Calculations on ZnAlAsTe (Pmn21) with G0W0@r2SCAN yield a calculated smallest vertical QP gap minus fundamental QP gap (G₀W₀ without e–h interaction) of 0.00 eV. With DFT (r2SCAN), we obtain for Cu₇Be₆ (R3̄m, no. 166) a modulus of rigidity (G) of 77 GPa and a Young modulus of 198 GPa. Calculations on orthorhombic LuMnO₃ with r2SCAN+U with independent particles and r2SCAN+U's gap yield a polarization anisotropy of the absorption onset of 0.33 eV, an independent-particle electronic dielectric constant of 6.18, a linear absorption coefficient at a wavelength of 589 nm of 19.81 per μm and a photovoltaic efficiency limit for an absorber thickness of 50 nm of 4.7 %. Calculations on SrBiSb (Cmmm, no. 65) with r2SCAN+rVV10 yield an average volume per atom of 32 Å3/atom. Calculations on PbSnS₂ (Pmc2₁, no. 26) with r2SCAN+rVV10 yield a magnetic moment of 0.0 μ_B/atom. Measurements on Sb2S3 (orthorhombic, Pnma) find a density of 4.6 g/cm³. Calculations on Sb₂S₃ (R3̄m, no. 166) with rev-vdW-DF2 yield a crystal density of 4.62 g/cm^3 and an energy relative to the most stable decomposition products of 44 meV per atom. In experiments on RuSi (phase not stated), the formation enthalpy is -67 kJ/mol (298 K). Calculations on RuSi (Pnma, no. 62) with DFT (r2SCAN) yield a formation energy per atom of -0.6 eV atom⁻¹. With DFT (r2SCAN), we obtain for the (010) facet of Ba₂Mn₃GaAs₄ (C222, no. 21) a workfunction of 1.8 eV. With PBE0, we obtain for RbHfF5 (P-1) (remark: without LO-TO splitting) a maximum zone-center phonon frequency (no LO-TO splitting) of 588 cm-1. With DFT (r2SCAN), we obtain for Y₂Zr₄O₁₁ (Cm, no. 8) an average volume per atom of 12 Å3/atom. Calculations on ZnAlP₂N₅ (Cm, no. 8) with DFT (r2SCAN) yield an average volume per atom of 11 Å3/atom. Calculations on GeS (Cmcm, no. 63) with r2SCAN+D4 yield a modulus of rigidity (G) of 19 GPa and a Young modulus of 46 GPa. Calculations on the (0001) surface of W2OsN (P-6m2) with DFT (r2SCAN) yield a surface energy per unit area of 2.1 J m-2. With hybrid DFT (HSE06), we obtain for KAl₃GeSb₂ (Pnnm, no. 58) a calculated electronic band gap of 1.3 eV. Calculations on Mn₃Al (Pm3̄m, no. 221) with DFT (r2SCAN) yield a maximum local magnetic moment of 3.48 μ_B, a volume magnetization μ0M of 0.00 T, an unsigned degree of spin polarisation at EF of 0.00 % and a magnetic energy difference ΔE = E_other − EFM (lowest-energy other order) of -70 meV per magnetic atom. Calculations on Mg₂HfAlB₈ (P6/mmm, no. 191) (spin-orbit: if heavy) with the Boltzmann equation for a metal (on r2SCAN's electron-phonon coupling, with PBEsol's spin-orbit correction) yield a ρph(300 K) of 7.97 uOhm cm, a lowest principal value of ρe-ph at room temperature from r2SCAN with any correction for spin-orbit interaction of 6.07 uOhm cm, a maximum-to-minimum directional resistivity ratio from r2SCAN with any spin-orbit coupling correction of 3.53, an electronic mean free path ℓ at room temperature from r²SCAN, with any spin–orbit coupling correction included of 26.0 nm, a Drude relaxation time at room temperature (r2SCAN, with any spin-orbit correction) of 25.1 fs and a ρ(300 K) for 8 nm × 8 nm wire (r2SCAN, SOC-corrected where applicable) of 17.2 uOhm cm.